Simulation summary

## C₃₀H₁₂S₄ in P1̄, #2
rVV10 results
remark: doubtful
CBM effective mass: 2.08 m₀

## SeBr3 in Cm, on the lattice of TeBr3
r²SCAN+D3(BJ) results
remark: doubtful
CBM effective mass: 1.86 m₀

## C2H3AgClN in P21/m, at 0.5 GPa
optB88-vdW results
CBM effective mass: 1.82 m₀

## CrSCl in Pmmn, +1% biaxial strain in the (001) plane
TASK results
CBM effective mass: 0.49 m₀

## Ca2AlNbO6 in Fm-3m
BEEF-vdW results
CBM effective mass: 0.94 m₀

## Bi₂In₂Sb₂Se₉ in C2/m, #12
r²SCAN+D3(BJ) results
CBM effective mass: 0.20 m₀

## YSc2GaN4 in P1, P1 order with 54% unlike pairs
TM results
CBM effective mass: 0.32 m₀

## HgCd₄S₃Se₂ in Imm2, #44
r2SCAN results
CBM effective mass: 0.10 m₀

## ZnO in P3m1, +3.6% biaxial strain in the (0001) plane
r2SCAN results
CBM effective mass: 0.18 m₀
measured: unstrained ZnO (hexagonal, P63mc): electron mass 0.27 m_e (300 K)

## InAlO₃ in R3c, #161, (0001) biaxial strain, ε = -1.5%
SCAN+rVV10 results
CBM effective mass: 0.32 m₀

## C₂F₆Se in P2₁/m, #11, under 3 GPa
rev-vdW-DF2 results
CBM effective mass: 1.88 m₀

## Na₂SiS₃ in Cmc2₁, #36
PBEsol results
remark: doubtful
CBM effective mass: 0.77 m₀